First-principles data

LiErS2 in R-3m
functional: rev-vdW-DF2
density: 5.02 g/cm³
energy above competing phases: 25 meV/atom

KBa2InS4 in Cmc2_1
functional: r2SCAN+rVV10
density: 4.19 g/cm³
cohesive energy: 4.29 eV/atom

Ti2AuH2 in I4/mmm
functional: r2SCAN
density: 8.85 g/cm³
energy above competing phases: 39 meV/atom
states at Fermi level: 0.54 per eV per atom

LaTaSiO6 in C2/c
functional: PBE
density: 5.97 g/cm³
energy above competing phases: 24 meV/atom
cohesive energy: 7.02 eV/atom

UO2(SeO3) in P2_1/m
functional: PBE
density: 5.54 g/cm³
energy above competing phases: 6 meV/atom
cohesive energy: 5.57 eV/atom

YTa3Os2 in P4/mmm
functional: r2SCAN
density: 15.67 g/cm³
energy above competing phases: 80 meV/atom
cohesive energy: 7.65 eV/atom
states at Fermi level: 0.48 per eV per atom

Cs2O in R-3m
functional: vdW-DF3-opt2
density: 4.79 g/cm³
energy above competing phases: -146 meV/atom
experimental value: Cs2O (hexagonal, R-3m): density 4.65 g/cm³ (298 K)

La2Ta4O13 in I4/mmm
functional: r2SCAN
density: 8.14 g/cm³
energy above competing phases: 102 meV/atom
cohesive energy: 7.31 eV/atom

Gd2Pd2In in P4/mbm
functional: r2SCAN
density: 9.50 g/cm³
energy above competing phases: -15 meV/atom
cohesive energy: 4.60 eV/atom
states at Fermi level: 0.51 per eV per atom

HfFeRu4Ge2 in P4/mmm
functional: r2SCAN+rVV10
density: 11.63 g/cm³
energy above competing phases: 8 meV/atom
cohesive energy: 6.28 eV/atom
states at Fermi level: 0.19 per eV per atom

LiMoP2O7 in C2
functional: r2SCAN
density: 3.72 g/cm³
cohesive energy: 5.37 eV/atom

CuMnTeI in I2_12_12_1
functional: r2SCAN
density: 5.22 g/cm³
cohesive energy: 3.03 eV/atom